[r²SCAN+rVV10 on rescaled r²SCAN geometries] tantalum nitride (TaN) in P-6m2, hexagonal, point defect Br_i, Br on the N site with the host atom pushed off it, p(Br2) = 1 bar, assuming no compound formation (remark: not checked against measurements; the small cell strains the interstitial, raising its energy): log10 of the equilibrium concentration of dissolved Br in atoms per host atom at 100 °C = -163.4, log10 of the equilibrium concentration of dissolved Br in atoms per host atom at 400 °C = -92.8, log10 of the equilibrium concentration of dissolved Br in atoms per host atom at 800 °C = -60.0
[r²SCAN ΔSCF on r²SCAN+rVV10 geometries] hydroxylated monoclinic HfO2(-111) slab carrying 2.3 terminal OH groups, 2.3 bridging OH groups and 2.3 H2O molecules per square nanometer of surface, surface Hf atom (bonded to 6 O, and to O of the adsorbate; 2.0 Å below the adsorbate-free surface's top heavy atom) beside intact adsorbed EtOH, adsorbed at a surface density of 0.76 × 10¹⁴ per cm² (remark: its lab check passed, but had no case like this; its calibration, in a metal, may not carry over; less sure for a transition metal in a compound): binding energy Eb of the hafnium 4f7/2 level with respect to the vacuum level of the surface without adsorbates (calibrated to one measured line) = 21.11 eV
[r²SCAN+rVV10] freestanding (010)-oriented ZrO2 thin film 2 cation layers thick, cut from the ferroelectric orthorhombic Pca2_1 phase, c as the polar axis, unpassivated (remark: not checked against measurements; it may have no barrier to the lower form; only metastable): fraction of the bulk polar displacement present at the slab centre, along the bulk polar direction = 98 %, in-plane cation–anion polar displacement magnitude δ∥ at the film center = 0.283 Å, unsigned cation–anion polar displacement along the film normal at mid-thickness = 0.000 Å
[r2SCAN meta-GGA] non-crystalline In–Ga–Zn oxide with [In]:[Ga]:[Zn] = 2:1:3, O atom (bonded to 2 In and 1 Zn; 3.51 Å from the defect) at an O vacancy (charge 0; the missing O was bonded to 3 In; nearest metals In at 1.9 Å, In at 2.0 Å, In at 2.6 Å, Ga at 2.7 Å and Ga at 3.2 Å) (remark: such values missed their lab check; a learned potential made the glass): ¹⁷O NMR quadrupolar coupling parameter C_Q = 5.19 MHz, asymmetry parameter η of the electric field gradient tensor = 0.78
[ωB97M-V//ωB97X-D3(BJ)] homogeneous gas-phase reaction in which SiH2(CH2CH3)(N(CH3)2) exchanges a ligand with Zn(C2H5)2 to yield SiH(CH2CH3)2(N(CH3)2) and ZnH(C2H5): κ_Eckart (highest TS, 100 °C) = 1, κ_Eckart (highest TS, 200 °C) = 1, κ_Eckart (highest TS, 300 °C) = 1, κ_Eckart (highest TS, 400 °C) = 1
[r²SCAN+rVV10] α-Al2O3(0001) slab with a fluorinated surface holding 10.2 F per nm², ligand transfer F* + SiCl4 → Cl* + SiFCl3, which hands Cl to a top Al atom (originally bonded to 2 O and 2 F; already with 1 Cl in place of as many F), cell area 1.37 nm² (remark: this method missed its lab check on barriers; a lower path may exist; other bonds change too; the product has a lower form; the starting surface has a lower form): highest overall barrier between any state and a later state, with the desorption step counted = 2.45 eV
[BEEF-vdW on rescaled rev-vdW-DF2 geometries] atomic F overlayer on Pt(111), θ_F = 4.2 atoms/nm² (remark: the same calculation in rev-vdW-DF2 missed its lab check on pure metals): average binding energy per F with μ_F = E(HF, g) − ½ E(H2, g), negative if exothermic = 0.76 eV
[r²SCAN + harmonic transition-state theory] tantalum diboride (TaB2) in P6/mmm, hexagonal, Cl_i migration, along the fastest diffusion direction, nearly isotropic (remark: not checked against measurements; the real crystal is probably full of vacancies, unlike this ideal one; the small cell strains the interstitial, raising its energy; the small cell strains the saddle, raising its energy; most of the impurity would be trapped at vacancies, so a measured diffusivity would be lower): log₁₀[D(100 °C)/(m² s⁻¹)] = -19.1, log₁₀[D(400 °C)/(m² s⁻¹)] = -13.7, log₁₀[D(800 °C)/(m² s⁻¹)] = -11.0, Arrhenius activation energy Ea of diffusion at 400 °C = 0.91 eV, base-10 logarithm of the Arrhenius prefactor for diffusion in m²/s at 400 °C = -6.9
[r²SCAN+rVV10] one Ru adatom on strained Au(111) (εxx = εyy = +3%) (remark: not checked against measurements; the adatom is metastable, as it's lower once it enters or rearranges the surface; probably depends on the cell's size): Ea (exchange mechanism, adatom with surface atom) = 0.386 eV
[rev-vdW-DF2] Si3H8* → SiH3SiH2SiH2* + H* on Ni/Si-terminated NiSi(111) with 2.6 preadsorbed PF3 per nm², A = 1.16 nm² (remark: not checked against measurements; an adsorbed state may be short-lived): reaction energy at infinite separation of the adsorbed species = -1.25 eV
[RPBE on r²SCAN geometries] Ru2Al3 in I4/mmm, tetragonal: formation energy = -0.67 eV atom⁻¹
[HSE06 hybrid DFT] YAG (YAG), point defect Rh_Y: zero-phonon energy for electron capture at a centre of charge 0 = 3.44 eV, dFC (electron capture, initial charge state 0) = 1.50 eV, average phonon energy ⟨ħω⟩ for electron trapping at a defect of charge 0 = 68 meV, lower-bound Huang-Rhys factor for capture of an electron by the defect with charge 0 = 22.2, classical ΔEb for nonradiative electron capture at charge 0 = 0.63 eV, emission maximum assuming radiative electron capture by a center of charge 0 = 1.95 eV
[GGA-PBEsol] C diffusion along the Σ3 (111)[1-10] symmetric tilt grain boundary in bcc Ta (remark: the same calculation in r2SCAN missed its lab check): energy of substitutional C relative to the lowest-energy C configuration there = 0.41 eV, energy difference between interstitial C and the most stable state of C there = 0.00 eV
[detailed balance with unit sticking on RPBE//rev-vdW-DF2] Al(CH3)ClI on the (101) face of Al/Cu-terminated θ-CuAl2 (remark: the same calculation in rev-vdW-DF2 missed its lab check on binding energies): log10 k_des(200 °C) in s⁻¹ = 10.7, log10 k_des(300 °C) in s⁻¹ = 11.8, log10 k_des(400 °C) in s⁻¹ = 12.5
[r2SCAN meta-GGA] interstitial O at the coincidence interface of Al3Sc(111) with N-terminated wurtzite AlN(000-1), most stable interstitial site, one solute atom per 1.16 nm², matched at 4:13 surface cells, rotated by 13.9°, AlN strained by 3.2% and 3.2% (remark: not checked against measurements; an idealized interface, with no sites tried inside the AlN): solute segregation energy from a bulk interstitial position in Al3Sc (negative for binding) = -1.88 eV
[r²SCAN+rVV10//rev-vdW-DF2] reaction Co(tmeda)Cl2* → Co(CH3N(CH3)CH2CHN(CH3)CH3)Cl2* + H* on Si-terminated CoSi2(111) precovered with 8.1 Cl per nm², 1.49 nm² cell, tmeda: tetramethylethylenediamine (remark: the same calculation in rev-vdW-DF2 missed its lab check on clean surfaces' barriers; the surface itself rearranges; the barrier may be far too high, as the path may not begin at the reactant's lowest pose): intrinsic activation energy of the surface step, from the adsorbed reactant = 2.45 eV